{"compound": "Nb5Te4", "space_group": "#87", "system": "neutral interstitial C atom (C_i), supercell size: 27 atoms, chemical potential limit: Te-rich", "method": "DFT (PBE)", "remark": "doubtful: it includes the strain energy of another functional's geometry", "formation energy [eV]": 1.8}
{"compound": "Y3Si2F", "space_group": "#115", "system": "neutral Si vacancy (V_Si), relative to the pure elements, supercell of 24 atoms", "method": "SevenNet-0 (machine-learned potential)", "formation energy [eV]": 0.7}
{"compound": "Zr3NbC4", "space_group": "R-3m", "system": "neutral C vacancy (next to 3 Nb and 3 Zr), 32-atom cell, from the pure elements", "method": "DFT (PBEsol)", "remark": "doubtful: it includes the strain energy of another functional's geometry", "formation energy [eV]": 1.0}
{"compound": "ordered In0.6Al0.4P0.4As0.6", "space_group": "#8", "system": "neutral As vacancy (V_As) (site 2 of 3), relative to the pure elements, supercell of 30 atoms", "method": "DFT (PBEsol)", "remark": "doubtful", "formation energy [eV]": 3.5}
{"compound": "ordered Mg0.25Zn0.75O", "space_group": "#6", "system": "neutral Mg vacancy (V_Mg), relative to the pure elements, supercell of 32 atoms", "method": "DFT (PBE)", "formation energy [eV]": 7.9}
{"compound": "RbMgBO3", "space_group": "#194", "system": "neutral Rb vacancy (V_Rb), relative to the pure elements, supercell of 36 atoms", "method": "MACE-MPA-0 (machine-learned potential)", "formation energy [eV]": 2.2}
{"compound": "ordered Mg0.5Zn0.5O", "space_group": "#38", "system": "neutral O vacancy (V_O) (site 6 of 6), relative to the pure elements, supercell of 24 atoms", "method": "MACE-MPA-0 (machine-learned potential)", "formation energy [eV]": 6.6}
{"compound": "Na2MnCoAs2", "space_group": "#115", "system": "neutral Mn vacancy (V_Mn), relative to the pure elements, supercell of 24 atoms", "method": "DFT (PBEsol)", "remark": "doubtful", "formation energy [eV]": 0.4}
{"compound": "KAlMo2O8", "space_group": "#164", "system": "neutral Mo interstitial (Mo_i), relative to the pure elements, supercell of 36 atoms", "method": "vdW-DF-cx", "remark": "doubtful: it includes the strain energy of another functional's geometry", "formation energy [eV]": 4.3}
{"compound": "HfTa2C3", "space_group": "#164", "system": "neutral Ta vacancy (V_Ta), relative to the pure elements, supercell of 24 atoms", "method": "WC", "remark": "doubtful: it includes the strain energy of another functional's geometry", "formation energy [eV]": 6.0}
{"compound": "HfPtS2Se2", "space_group": "Pm", "system": "neutral Hf vacancy, 24-atom cell, from the pure elements", "method": "PET-OMAD-S (machine-learned potential)", "remark": "doubtful: it includes the strain energy of another functional's geometry", "formation energy [eV]": 7.3}
{"compound": "B6N5P", "space_group": "#146", "system": "neutral P-on-B antisite (P_B) (site 1 of 4), relative to the pure elements, supercell of 48 atoms", "method": "DFT (PBEsol)", "formation energy [eV]": 6.5}
{"compound": "Ag3Cu3AlSn", "space_group": "#6", "system": "neutral Al vacancy (V_Al), relative to the pure elements, supercell of 32 atoms", "method": "PET-MAD-S 1.6 (machine-learned potential)", "formation energy [eV]": 1.6}
{"compound": "PbAl2SnO6", "space_group": "R3", "system": "neutral Sn vacancy, 40-atom cell, from the pure elements", "method": "DFT (r2SCAN)", "formation energy [eV]": 5.1}
{"compound": "MgSiO3", "space_group": "C2/m", "system": "neutral Mg vacancy, 30-atom cell, from the pure elements", "method": "PBE+D3(BJ)", "remark": "doubtful: it includes the strain energy of another functional's geometry", "formation energy [eV]": 7.8}
{"compound": "ordered Si0.5Ge0.5", "space_group": "#164", "system": "neutral Ge-on-Si antisite (Ge_Si) (next to 4 Si), biaxially strained by -1.2% in the (0001) plane, supercell of 32 atoms, silicon-rich", "method": "DFT (PBEsol)", "formation energy [eV]": 0.0}
{"compound": "ordered Cd0.75Zn0.25S0.5Se0.5", "space_group": "#1", "system": "neutral Cd vacancy (V_Cd) (next to 2 S and 2 Se), relative to the pure elements, supercell of 32 atoms", "method": "PBE+D3(BJ)", "remark": "doubtful: it includes the strain energy of another functional's geometry", "formation energy [eV]": 3.7}
{"compound": "ZrGa2-type TiAl2", "system": "neutral Al vacancy (V_Al) (site 1 of 3), supercell size: 36 atoms, chemical potential limit: Al-rich", "method": "DFT (PBE)", "remark": "doubtful: it includes the strain energy of another functional's geometry", "formation energy [eV]": 1.9}
{"compound": "ordered Sn0.5Ge0.5", "space_group": "#156", "system": "neutral Sn vacancy (V_Sn) (site 1 of 4), supercell size: 32 atoms, chemical potential limit: Ge-rich", "method": "DFT (PBEsol)", "remark": "doubtful: it includes the strain energy of another functional's geometry", "formation energy [eV]": 1.8}
{"compound": "ThRu3B2", "space_group": "P6/mmm", "system": "neutral Ru vacancy, 36-atom cell, from the pure elements", "method": "PET-OMat-S (machine-learned potential)", "formation energy [eV]": 2.4}
{"compound": "Mo3ReS8", "space_group": "#44", "system": "neutral S vacancy (V_S) (site 4 of 4), relative to the pure elements, supercell of 24 atoms", "method": "r²SCAN+D3(BJ)", "remark": "doubtful: it includes the strain energy of another functional's geometry", "formation energy [eV]": 1.9}
{"compound": "ordered GaSe0.5S0.5", "system": "neutral S-on-Se antisite (S_Se) in a sheet, relative to the pure elements, supercell of 32 atoms", "method": "DFT (PBE)", "formation energy [eV]": -0.1}
{"compound": "ordered Zr0.5Ti0.5C", "space_group": "#166", "system": "neutral Ti vacancy (V_Ti), relative to the pure elements, supercell of 28 atoms", "method": "SevenNet-0 (machine-learned potential)", "formation energy [eV]": 7.7}
{"compound": "Cd3S2Se", "space_group": "#156", "system": "neutral Cd interstitial (Cd_i), relative to the pure elements, supercell of 24 atoms", "method": "SevenNet-0 (machine-learned potential)", "formation energy [eV]": 1.2}
{"compound": "ordered MgGe0.5Si0.5O3", "space_group": "#146", "system": "neutral Ge-on-Si antisite (Ge_Si), relative to the pure elements, supercell of 40 atoms", "method": "DFT (PBE)", "formation energy [eV]": 3.0}
{"compound": "ordered W0.5Mo0.5S0.5Se1.5", "space_group": "#156", "system": "neutral Se-on-W antisite (Se_W), relative to the pure elements, supercell of 24 atoms", "method": "DFT-LDA", "remark": "doubtful: it includes the strain energy of another functional's geometry", "formation energy [eV]": 4.9}
{"compound": "MgV2O6", "space_group": "#12", "system": "neutral Mg-on-vanadium antisite (Mg_V), relative to the pure elements, supercell of 27 atoms", "method": "DFT (PBEsol)", "formation energy [eV]": 4.8}
{"compound": "WMo2Si6", "space_group": "C222", "system": "neutral Mo vacancy, 36-atom cell, from the pure elements", "method": "rev-vdW-DF2", "remark": "doubtful: it includes the strain energy of another functional's geometry", "formation energy [eV]": 2.6}
{"compound": "Ge6Si", "space_group": "#12", "system": "neutral Ge vacancy (V_Ge) (site 2 of 6), supercell size: 56 atoms, chemical potential limit: Ge-rich", "method": "MACE-MPA-0 (machine-learned potential)", "formation energy [eV]": 1.7}
{"compound": "beta′-MoO3", "system": "neutral O vacancy (V_O) (site 2 of 6), supercell size: 32 atoms, chemical potential limit: Mo-rich", "method": "DFT-LDA", "remark": "doubtful: it includes the strain energy of another functional's geometry", "formation energy [eV]": 0.7}
{"compound": "ordered Hf0.25Zr0.5Ti0.25Si", "space_group": "#6", "system": "neutral Si vacancy (V_Si) (site 1 of 4), relative to the pure elements, supercell of 32 atoms", "method": "DFT (PBE)", "formation energy [eV]": 2.6}
{"compound": "L11 NiCu", "space_group": "R-3m", "system": "neutral Cu vacancy, 32-atom cell, Cu-rich", "method": "DFT (r2SCAN)", "formation energy [eV]": 1.4}